Simulation summary

[r2SCAN+U] CoSO4 (space group Cmcm): vibrational free energy at 50 K = 92 meV/atom, vibrational free energy at 100 K = 91 meV/atom, vibrational free energy at 200 K = 83 meV/atom, vibrational free energy at 298 K = 70 meV/atom, vibrational free energy at 600 K = -4 meV/atom, vibrational free energy at 1000 K = -153 meV/atom
[r2SCAN+rVV10] RbMgScBr₆ (space group P3̄1c): vibrational free energy at 50 K = 21 meV/atom, vibrational free energy at 100 K = 13 meV/atom, vibrational free energy at 200 K = -17 meV/atom, vibrational free energy at 298 K = -58 meV/atom, vibrational free energy at 600 K = -227 meV/atom, vibrational free energy at 1000 K = -512 meV/atom
[r2SCAN+rVV10] MnAs2S4 (space group C2/m): vibrational free energy at 50 K = 35 meV/atom, vibrational free energy at 100 K = 31 meV/atom, vibrational free energy at 200 K = 13 meV/atom, vibrational free energy at 298 K = -16 meV/atom, vibrational free energy at 600 K = -145 meV/atom, vibrational free energy at 1000 K = -376 meV/atom
[r²SCAN] CuInSeS (space group R3m): vibrational free energy at 50 K = 28 meV/atom, vibrational free energy at 100 K = 23 meV/atom, vibrational free energy at 200 K = 0.0 meV/atom, vibrational free energy at 298 K = -34 meV/atom, vibrational free energy at 600 K = -180 meV/atom, vibrational free energy at 1000 K = -433 meV/atom
[r²SCAN] AgGaGeO₄ (space group I4̄): vibrational free energy at 50 K = 65 meV/atom, vibrational free energy at 100 K = 62 meV/atom, vibrational free energy at 200 K = 49 meV/atom, vibrational free energy at 298 K = 28 meV/atom, vibrational free energy at 600 K = -72 meV/atom, vibrational free energy at 1000 K = -259 meV/atom
[r2SCAN+rVV10] ordered Cd₀.₈Zn₀.₂Te (space group R3m): vibrational free energy at 50 K = 17 meV/atom, vibrational free energy at 100 K = 9 meV/atom, vibrational free energy at 200 K = -22 meV/atom, vibrational free energy at 298 K = -65 meV/atom, vibrational free energy at 600 K = -240 meV/atom, vibrational free energy at 1000 K = -533 meV/atom
[r2SCAN+rVV10] Rb₄La₃CeSe₈ (space group R3̄m): vibrational free energy at 50 K = 19 meV/atom, vibrational free energy at 100 K = 12 meV/atom, vibrational free energy at 200 K = -16 meV/atom, vibrational free energy at 298 K = -56 meV/atom, vibrational free energy at 600 K = -223 meV/atom, vibrational free energy at 1000 K = -504 meV/atom
[r²SCAN] Co2NbSn (space group Fm-3m): vibrational free energy at 50 K = 32 meV/atom, vibrational free energy at 100 K = 29 meV/atom, vibrational free energy at 200 K = 12 meV/atom, vibrational free energy at 298 K = -15 meV/atom, vibrational free energy at 600 K = -143 meV/atom, vibrational free energy at 1000 K = -371 meV/atom
[r²SCAN] AlNbO₄ (space group C2/m): vibrational free energy at 50 K = 80 meV/atom, vibrational free energy at 100 K = 79 meV/atom, vibrational free energy at 200 K = 73 meV/atom, vibrational free energy at 298 K = 61 meV/atom, vibrational free energy at 600 K = -10 meV/atom, vibrational free energy at 1000 K = -158 meV/atom
[r2SCAN+rVV10] Ba2LaAlS5 (space group Cmc21): vibrational free energy at 50 K = 34 meV/atom, vibrational free energy at 100 K = 30 meV/atom, vibrational free energy at 200 K = 11 meV/atom, vibrational free energy at 298 K = -19 meV/atom, vibrational free energy at 600 K = -151 meV/atom, vibrational free energy at 1000 K = -385 meV/atom
[r2SCAN+rVV10] chalcopyrite CdSiSb₂: vibrational free energy at 50 K = 29 meV/atom, vibrational free energy at 100 K = 22 meV/atom, vibrational free energy at 200 K = -2 meV/atom, vibrational free energy at 298 K = -37 meV/atom, vibrational free energy at 600 K = -186 meV/atom, vibrational free energy at 1000 K = -444 meV/atom
[r2SCAN+rVV10] Bi₂OF₄ (space group C2/c): vibrational free energy at 50 K = 42 meV/atom, vibrational free energy at 100 K = 39 meV/atom, vibrational free energy at 200 K = 23 meV/atom, vibrational free energy at 298 K = -3 meV/atom, vibrational free energy at 600 K = -121 meV/atom, vibrational free energy at 1000 K = -337 meV/atom
[r²SCAN] Ca₆Cu₂Sn₇ (space group C2/m): vibrational free energy at 50 K = 22 meV/atom, vibrational free energy at 100 K = 17 meV/atom, vibrational free energy at 200 K = -8 meV/atom, vibrational free energy at 298 K = -44 meV/atom, vibrational free energy at 600 K = -199 meV/atom, vibrational free energy at 1000 K = -465 meV/atom
[r²SCAN] marcasite LiO₂: vibrational free energy at 50 K = 73 meV/atom, vibrational free energy at 100 K = 72 meV/atom, vibrational free energy at 200 K = 64 meV/atom, vibrational free energy at 298 K = 49 meV/atom, vibrational free energy at 600 K = -33 meV/atom, vibrational free energy at 1000 K = -196 meV/atom
[r²SCAN] Na₄NpO₅ (space group I4/m): vibrational free energy at 50 K = 54 meV/atom, vibrational free energy at 100 K = 52 meV/atom, vibrational free energy at 200 K = 42 meV/atom, vibrational free energy at 298 K = 23 meV/atom, vibrational free energy at 600 K = -74 meV/atom, vibrational free energy at 1000 K = -259 meV/atom
[r²SCAN] YScSe₃ (space group Pnma): vibrational free energy at 50 K = 27 meV/atom, vibrational free energy at 100 K = 22 meV/atom, vibrational free energy at 200 K = 0.0 meV/atom, vibrational free energy at 298 K = -32 meV/atom, vibrational free energy at 600 K = -177 meV/atom, vibrational free energy at 1000 K = -427 meV/atom
[r2SCAN+U] CoAl3O6 (space group R3): vibrational free energy at 50 K = 92 meV/atom, vibrational free energy at 100 K = 92 meV/atom, vibrational free energy at 200 K = 89 meV/atom, vibrational free energy at 298 K = 81 meV/atom, vibrational free energy at 600 K = 26 meV/atom, vibrational free energy at 1000 K = -100 meV/atom
[r²SCAN] GdOs₂CP (space group Cmcm): vibrational free energy at 50 K = 49 meV/atom, vibrational free energy at 100 K = 46 meV/atom, vibrational free energy at 200 K = 30 meV/atom, vibrational free energy at 298 K = 5 meV/atom, vibrational free energy at 600 K = -112 meV/atom, vibrational free energy at 1000 K = -323 meV/atom
[r²SCAN] MgPdF6 (space group P-31c): vibrational free energy at 50 K = 61 meV/atom, vibrational free energy at 100 K = 59 meV/atom, vibrational free energy at 200 K = 49 meV/atom, vibrational free energy at 298 K = 32 meV/atom, vibrational free energy at 600 K = -59 meV/atom, vibrational free energy at 1000 K = -235 meV/atom
[r2SCAN+rVV10] GeS2 (space group Ibam): vibrational free energy at 50 K = 43 meV/atom, vibrational free energy at 100 K = 38 meV/atom, vibrational free energy at 200 K = 21 meV/atom, vibrational free energy at 298 K = -6 meV/atom, vibrational free energy at 600 K = -129 meV/atom, vibrational free energy at 1000 K = -350 meV/atom
[r²SCAN] LiTi2(PO4)3 (space group R-3c): vibrational free energy at 50 K = 91 meV/atom, vibrational free energy at 100 K = 90 meV/atom, vibrational free energy at 200 K = 83 meV/atom, vibrational free energy at 298 K = 69 meV/atom, vibrational free energy at 600 K = -3 meV/atom, vibrational free energy at 1000 K = -151 meV/atom
[r2SCAN+rVV10] KZnAs (space group P6₃/mmc): vibrational free energy at 50 K = 25 meV/atom, vibrational free energy at 100 K = 20 meV/atom, vibrational free energy at 200 K = -4 meV/atom, vibrational free energy at 298 K = -38 meV/atom, vibrational free energy at 600 K = -188 meV/atom, vibrational free energy at 1000 K = -446 meV/atom
[r2SCAN+U] Ag2ZnFeF7 (space group Imma): vibrational free energy at 50 K = 41 meV/atom, vibrational free energy at 100 K = 37 meV/atom, vibrational free energy at 200 K = 20 meV/atom, vibrational free energy at 298 K = -7 meV/atom, vibrational free energy at 600 K = -131 meV/atom, vibrational free energy at 1000 K = -353 meV/atom
[r²SCAN] PrNi₂ (space group Fd3̄m): vibrational free energy at 50 K = 25 meV/atom, vibrational free energy at 100 K = 20 meV/atom, vibrational free energy at 200 K = -2 meV/atom, vibrational free energy at 298 K = -36 meV/atom, vibrational free energy at 600 K = -183 meV/atom, vibrational free energy at 1000 K = -438 meV/atom
[r2SCAN+rVV10] β-HfNBr: vibrational free energy at 50 K = 53 meV/atom, vibrational free energy at 100 K = 50 meV/atom, vibrational free energy at 200 K = 35 meV/atom, vibrational free energy at 298 K = 12 meV/atom, vibrational free energy at 600 K = -98 meV/atom, vibrational free energy at 1000 K = -301 meV/atom
[r2SCAN+rVV10] Cd₃Zn₂TeSe₄ (space group Imm2): vibrational free energy at 50 K = 23 meV/atom, vibrational free energy at 100 K = 16 meV/atom, vibrational free energy at 200 K = -11 meV/atom, vibrational free energy at 298 K = -49 meV/atom, vibrational free energy at 600 K = -208 meV/atom, vibrational free energy at 1000 K = -480 meV/atom
[r2SCAN+U] Cu₃NiF₆ (space group P1̄): vibrational free energy at 50 K = 44 meV/atom, vibrational free energy at 100 K = 40 meV/atom, vibrational free energy at 200 K = 24 meV/atom, vibrational free energy at 298 K = -2 meV/atom, vibrational free energy at 600 K = -121 meV/atom, vibrational free energy at 1000 K = -337 meV/atom
[r²SCAN] LiUNbO6 (space group P21/c): vibrational free energy at 50 K = 66 meV/atom, vibrational free energy at 100 K = 64 meV/atom, vibrational free energy at 200 K = 54 meV/atom, vibrational free energy at 298 K = 37 meV/atom, vibrational free energy at 600 K = -53 meV/atom, vibrational free energy at 1000 K = -227 meV/atom
[r²SCAN] MnP-type PtGe (space group Pnma): vibrational free energy at 50 K = 25 meV/atom, vibrational free energy at 100 K = 20 meV/atom, vibrational free energy at 200 K = -4 meV/atom, vibrational free energy at 298 K = -38 meV/atom, vibrational free energy at 600 K = -188 meV/atom, vibrational free energy at 1000 K = -446 meV/atom
[r2SCAN+rVV10] α-ZrNBr: vibrational free energy at 50 K = 53 meV/atom, vibrational free energy at 100 K = 49 meV/atom, vibrational free energy at 200 K = 34 meV/atom, vibrational free energy at 298 K = 10 meV/atom, vibrational free energy at 600 K = -102 meV/atom, vibrational free energy at 1000 K = -307 meV/atom
[r²SCAN] hexagonal YInO₃ (space group P6₃cm): vibrational free energy at 50 K = 60 meV/atom, vibrational free energy at 100 K = 58 meV/atom, vibrational free energy at 200 K = 49 meV/atom, vibrational free energy at 298 K = 31 meV/atom, vibrational free energy at 600 K = -60 meV/atom, vibrational free energy at 1000 K = -237 meV/atom
[r²SCAN] ZrCuSiAs-type LaMnAsO (space group P4/nmm): vibrational free energy at 50 K = 38 meV/atom, vibrational free energy at 100 K = 35 meV/atom, vibrational free energy at 200 K = 18 meV/atom, vibrational free energy at 298 K = -9 meV/atom, vibrational free energy at 600 K = -132 meV/atom, vibrational free energy at 1000 K = -354 meV/atom